{"formula": "Ca2Ir4GaSi3", "sg": "P-4m2", "xc": "r2SCAN", "colour CIELAB (L*)": 78, "colour CIELAB (a*)": 2, "colour CIELAB (b*)": 2, "colour CIELAB (C*)": 3}
{"formula": "lead beryllium chromium fluoride (PbBeCrF6)", "sg": "No. 1", "xc": "r2SCAN+U shifted to the HSE06 gap", "onset of direct absorption at 1 per μm [eV]": 4.05, "theoretical onset above band gap [eV]": 0.12, "onset of direct absorption at 10 per μm [eV]": 7.61, "direct absorption at 589 nm [per μm]": 0.00, "efficiency of an ideal solar cell 0.5 μm thick by direct absorption [%]": 0.0}
{"formula": "Fe-Ti-Ga compound Fe2TiGa", "sg": "No. 225", "xc": "r2SCAN", "nearest neighbours (Fe–Ga) [Å]": 2.58, "nearest neighbours (Fe–Ti) [Å]": 2.58}
{"formula": "Fe-Rh-Pt compound FeRhPt2", "sg": "No. 65", "xc": "r2SCAN", "interband ε2 (3 eV)": 14, "interband ε2 (5 eV)": 6.0}
{"formula": "ordered PbZr0.625Ti0.375O3", "sg": "No. 6", "xc": "r2SCAN + spin-orbit coupling", "valence spin splitting [meV]": 11, "valence spin splitting coefficient α [eV Å]": 0.33, "conduction spin splitting [meV]": 5, "conduction spin splitting coefficient α [eV Å]": 0.17}
{"formula": "DyRh3Si2", "sg": "P6/mmm", "xc": "r2SCAN", "colour CIELAB (L*)": 84, "colour CIELAB (a*)": -8, "colour CIELAB (b*)": 20, "colour CIELAB (C*)": 21}
{"formula": "lanthanum copper silicide (La2CuSi2)", "sg": "No. 12", "xc": "r2SCAN", "electrons per atom (filled shells, La 5d)": 2.2, "band centre from the Fermi level (filled shells, La 5d) [eV]": -2.15, "electrons per atom (filled shells, La 4f)": 0.2, "band centre from the Fermi level (filled shells, La 4f) [eV]": -1.69, "electrons per atom (filled shells, Cu 3d)": 9.7, "band centre from the Fermi level (filled shells, Cu 3d) [eV]": -3.43}
{"formula": "La-Mg-Cu-Ag compound La2Mg4CuAg", "sg": "No. 38", "xc": "r2SCAN", "interband ε2 (0.5 eV)": 55, "interband ε2 (0.75 eV)": 47, "interband ε2 (1 eV)": 33, "interband ε2 (1.25 eV)": 31, "interband ε2 (1.5 eV)": 37, "interband ε2 (2 eV)": 21}
{"formula": "palladium rhodium telluride (Pd2RhTe6)", "sg": "No. 12", "xc": "r2SCAN+rVV10", "reflectance (450 nm) [%]": 56, "reflectance (550 nm) [%]": 57, "reflectance (633 nm) [%]": 59, "reflectance (650 nm) [%]": 60}
{"formula": "Sc8P3Te3Se", "sg": "R-3m", "xc": "r2SCAN", "reflectance (450 nm) [%]": 31, "reflectance (550 nm) [%]": 31, "reflectance (633 nm) [%]": 34, "reflectance (650 nm) [%]": 34}
{"formula": "MgCoSi3", "sg": "Cmmm", "xc": "r2SCAN", "mean interband ε2 from 800 to 2500 nm": 26}
{"formula": "garnet-type Ga3Na3Te2O12", "xc": "r2SCAN", "electrons per atom (filled shells, Te 5p)": 1.2, "band centre from the valence band top (filled shells, Te 5p) [eV]": -5.21, "electrons per atom (filled shells, O 2p)": 5.0, "band centre from the valence band top (filled shells, O 2p) [eV]": -2.04}
{"formula": "niobium palladium sulfide (NbPdS2)", "sg": "No. 194", "xc": "r2SCAN", "interband ε2 (3 eV)": 9.0, "interband ε2 (5 eV)": 11}
{"formula": "KAg3O2", "sg": "Ibam", "xc": "r2SCAN + spin-orbit coupling", "valence spin splitting [meV]": 0.00, "valence spin splitting coefficient α [eV Å]": 0.00, "conduction spin splitting [meV]": 0.00, "conduction spin splitting coefficient α [eV Å]": 0.00}
{"formula": "rubidium tantalum telluride (Rb3TaTe4)", "sg": "No. 217", "xc": "r2SCAN+rVV10", "energy of formation [eV per atom]": -0.94}
{"formula": "Sc2ZrCu3", "sg": "P4/mmm", "xc": "r2SCAN", "states at the Fermi level [per eV per atom]": 0.65}
{"formula": "Mg-Au-Sn compound MgAu8Sn2", "sg": "No. 71", "xc": "r2SCAN", "interband ε2 (0.5 eV)": 135, "interband ε2 (0.75 eV)": 95, "interband ε2 (1 eV)": 64, "interband ε2 (1.25 eV)": 35, "interband ε2 (1.5 eV)": 23, "interband ε2 (2 eV)": 14}
{"formula": "barium vanadium oxide (BaV10O17)", "sg": "No. 15", "xc": "r2SCAN+U", "energy above hull [meV/atom]": 0.0, "density [g/cm³]": 5.03}
{"formula": "C10H14MnN8O2", "sg": "No. 2", "xc": "r2SCAN+rVV10", "elastic constant (C11) [GPa]": 27.1, "elastic constant (C12) [GPa]": 10.9, "elastic constant (C13) [GPa]": 12.6, "elastic constant (C22) [GPa]": 31.1, "elastic constant (C23) [GPa]": 9.7, "elastic constant (C33) [GPa]": 25.2}
{"formula": "gamma-Mg2GeO4", "xc": "r2SCAN", "field gradient's asymmetry (O)": 0.00, "quadrupole coupling size (O) [MHz]": 6.99, "highest NQR line (O) [MHz]": 2.10}
{"formula": "yttrium copper telluride (YCu2Te3)", "sg": "No. 12", "xc": "r2SCAN+rVV10", "states at Fermi level with spin-orbit coupling [per eV per atom]": 0.41}
{"formula": "cerium manganese uranium oxide (CeMn2UO8)", "sg": "No. 82", "xc": "r2SCAN+U", "site moments (Ce) [μB]": 0.12, "site moments (U) [μB]": 0.25}
{"formula": "manganese rhodium gold nitride (Mn2RhAuN)", "sg": "No. 123", "xc": "r2SCAN", "reflectance (450 nm) [%]": 51, "reflectance (550 nm) [%]": 52, "reflectance (633 nm) [%]": 50, "reflectance (650 nm) [%]": 51}
{"formula": "ordered K0.5Li0.5SbSe2", "sg": "No. 63", "xc": "r2SCAN+rVV10", "energy above hull [meV/atom]": 34, "cohesive energy [eV/atom]": 3.10, "density [g/cm³]": 4.81, "formation energy with spin-orbit coupling [eV/atom]": -0.725}